Simulation summary

ordered La2Se1.5S1.5 (Pmc21)
functional: N12
volume per atom: 26 Å³ per atom